Calculated properties

orthorhombic Pd2RhTe2 in Ibam, orthorhombic was studied in r2SCAN, where its enthalpy of formation equals -0.38 eV/atom.
Within r2SCAN+rVV10, orthorhombic Ba2FeSe3 in Pnma, orthorhombic is found to have a CBM effective mass of 15.00 m_e.
hexagonal Al3Ca3Ge2Mg in P-62m, hexagonal was studied in r2SCAN, where its principal component of the electric field gradient at the germanium site equals -11.1 ×10²¹ V/m², its EFG asymmetry parameter η at the Ge site equals 0.00, its magnitude of e²qQ/h at the Ge site equals 52.5 MHz and its highest Ge NQR frequency equals 8.74 MHz.
Within r2SCAN, monoclinic La2RhZn in P21/m, monoclinic is found to have a real dielectric function ε1(633 nm) of -3.9 and an imaginary permittivity ε″ at 633 nm of 15.
monoclinic Br4KMnRb in P21/m, monoclinic was studied in r2SCAN+U+rVV10, where its Rb 4p electron count per atom (filled states) equals 6.0, its occupied Rb 4p band center relative to the valence band maximum equals -9.49 eV, its K 3p electron count per atom (filled states) equals 6.0, its occupied K 3p band center relative to the valence band maximum equals -12.23 eV, its Mn 3d electron count per atom (filled states) equals 5.2 and its occupied Mn 3d band center relative to the valence band maximum equals -2.82 eV.
monoclinic BiCd2O6Rb3 in C2/m, monoclinic was studied in r2SCAN, where its principal component of the electric field gradient at the bismuth site equals 7.17 ×10²¹ V/m², its EFG asymmetry parameter η at the Bi site equals 0.03, its magnitude of e²qQ/h at the Bi site equals 73.2 MHz, its highest Bi NQR frequency equals 12.2 MHz, its principal component of the electric field gradient at the cadmium site equals 7.75 ×10²¹ V/m² and its EFG asymmetry parameter η at the Cd site equals 0.21.
Within r2SCAN, monoclinic Ag5Au6 in C2/m, monoclinic is found to have a NN Ag–Au separation of 2.83 Å, a dNN(Au–Au) of 2.83 Å and a dNN(Ag–Ag) of 2.84 Å.
Within r2SCAN, cubic CoNiSiTi in F-43m, cubic is found to have a Si 3p electron count per atom (filled states) of 3.3 and a DOS-weighted average of E − EF over occupied Si 3p states of -4.78 eV.